Task: estimate the vdW-DF-C09 result for Hf3ZrTaS10 (space group P3m1).
Answer: D(E) averaged from about 0.4 eV below to about 0.4 eV above E_F 0.190 states/eV per atom